transition-state theory with Eckart tunneling on PW6B95-D3(BJ)//ωB97X-D3(BJ) predicts that the gas-phase reaction RuCp2 + Si(OH)(NH2)3 → Ru(OSi(NH2)3)Cp + CpH (second reactant: a molecular model of a silanol on nitride; surface modeled: silicon nitride) (remark: not checked against measurements; another of the model's groups binds in the highest saddle, which may lie too low; part of the path wasn't followed, so the barrier may be higher) has a log10(k_∞/cm³ molecule⁻¹ s⁻¹) at 100 °C of -40.4, a log10(k_∞/cm³ molecule⁻¹ s⁻¹) at 200 °C of -35.1, a log10(k_∞/cm³ molecule⁻¹ s⁻¹) at 300 °C of -31.6 and a log10(k_∞/cm³ molecule⁻¹ s⁻¹) at 400 °C of -29.2.

HSE06 gives a Cr_{Si} center in 4H-carborundum (Si_k site, net magnetic moment 2 μB when the charge is 0 and 3 μB when it is -1) (remark: from an extrapolated curve; such barriers missed their lab check, and real ones can be far lower) a classical electron trapping barrier from configuration-coordinate potential energy curves, defect charge 0 before capture of 0.10 eV.

PBEsol on r2SCAN geometries predicts that substitutional Li solute on the Ir site at a coherent (111) twin boundary in cubic iridium (Ir) (space group Fm3̄m, #225) (remark: not checked against measurements) has a segregation energy at the site closest to the fault plane (negative = bound) of -0.233 eV.

r2SCAN+rVV10 predicts that the reaction Al-O + HF → Al-F + H-O of one molecule with one Al-O bond in amorphous Al2SiO5 (at one 1.72 Å bond picked for a low transition state, with the attacked Al bonded to 4 O, and the leaving O to 1 Si and 1 Al at an angle of 121° to the bond, before the molecule comes) (remark: a learned potential made the glass) has a Bader charge on the attacked Al atom of 2.49 e and a Bader charge of the leaving oxygen of -1.62 e.

PBEsol predicts that the band of the Si-Cl stretch of Cl bonded to Si (mixed with the motion of the slab's own bonds; one mode per cell) at the reacting site after the step O-H* + SiH2Cl2 → O-SiH2Cl* + HCl on hydroxylated (0001) surface of α-Al₂O₃ at a bridging OH coverage of 15.3 nm⁻² (A_cell = 1.4 nm²) (remark: such values missed their lab check in r2SCAN+rVV10; the product may have lower forms; less sure, as it couples to atoms that were held) has a harmonic frequency of 476 cm-1.

ωB97M-V//r2SCAN+rVV10 predicts that a neutral In atom on Ga's site in H/GaN(0001) (H-covered to 0.75 monolayer, 1.05 nm² periodic surface cell) (remark: r2SCAN+rVV10 missed its lab check) has a segregation energy from the fifth atomic layer to the top atomic layer (a covered site) (negative if favourable) of -0.45 eV, a segregation energy from the fifth atomic layer to the top atomic layer (a threefold site) (negative if favourable) of -0.15 eV and a fifth-to-third atomic layer segregation energy ΔE_seg (negative when energetically favored) of 0.01 eV.

r2SCAN on r2SCAN+rVV10 geometries gives a surface Co atom (bonded to 7 Si, and to C of the adsorbate; 0.3 Å below the adsorbate-free surface's top heavy atom) beside reacted COS (split into CO (on Co) and S (on Co and Si)) on (111)-oriented CoSi₂ with a bare surface ending in the atomic planes Si, Co, Si (adsorbed at an areal density of 0.91/nm²) (remark: other products may be lower) a ground-state Bader charge of Co of -0.58 e and a final-state Bader charge of Co, including the core-hole charge of -0.42 e.

PBEsol on HSE06 geometries gives a Co_{Ga} center in wurtzite gallium(III) nitride (space group P6₃mc, #186) (charge -1, spin 3/2, about C3v symmetry, nucleus: Co with 4 N at 2.02 to 2.03 Å, part of the defect and with the most spin) (remark: transition-metal guests' couplings missed their lab check; the orbital term is left out, and may be large) a ⁵⁹Co Fermi contact coupling constant of -92.3 MHz and a b(⁵⁹Co) (defined by A_∥ = a + 2b) of -2.33 MHz.

optB88-vdW//rev-vdW-DF2 predicts that the reaction H2* → 2 H* on Al-terminated RuAl(100) precovered with 1.9 tmm per nm² (1.07 nm² cell, tmm: trimethylenemethane) (remark: not checked against measurements) has a reaction energy at infinite separation of the adsorbed species of -0.39 eV.

PBEsol on r2SCAN geometries predicts that substitutional copper on an nickel site in a-Ni₆₀Nb₄₀ (site-averaged) (remark: not checked against measurements; a learned potential made the glass; only 2 sites gave a value; sites were chosen for an easy hop of the host's atom) has a binding energy to a neighboring Ni vacancy (positive = attractive) of 0.04 eV and an E_m into a neighbouring V_Ni of 0.20 eV.

r2SCAN+rVV10 gives (Al_Hf, V_O) defect pair at the 180° domain wall parallel to (010) in the polar orthorhombic Pca2₁ phase of Hf₀.₅Zr₀.₅O₂ (tetragonal pattern maintained, in-register polar layers, cation planes alternating along the c axis, defect charge +1, sites (0, 0, 0) and (-0.25, -0.25, 0.25) in nonpolar parent coordinates, O site with CN = 3, DW area per defect 53 Å²) (remark: not checked against measurements; the wall slides freely from some places; uncorrected for its images' field, which can attract the wall) a binding energy between defect and domain wall, E_b > 0 for attraction of 1.150 eV.

ωB97M-V//ωB97X-D3(BJ) predicts that gaseous Zr(OEt)3⁻ (anion of: triethoxozirconium) has a 2S+1 (ground state) of 1.